Computed values

With GGA-PBEsol, we obtain for a neutral vacancy on the C sublattice (next to 6 Ta) in Ta3WC2 [P3m1, #156] (24-atom simulation cell) a density of states within about 0.4 eV of the Fermi level of 0.466 states/eV per atom.